Calculated properties

DFT-r2SCAN gives Al4 Tm3 (Immm, #71) an atomic volume of 21.8 A^3/atom.
DFT-r2SCAN gives Bi6 O18 Ti3 W1 (P1, #1) a ΔHf of -2.15 eV/atom.
DFT-r2SCAN predicts that the (10-11) surface of μ-Nb6Fe7 (R-3m) has a γ_surf of 2.66 J m⁻².
DFT-r2SCAN gives the (100) surface of CeCu3Mn4O12 (Im-3) (slab: large) an O adsorption energy (r2SCAN) of 1.061 eV.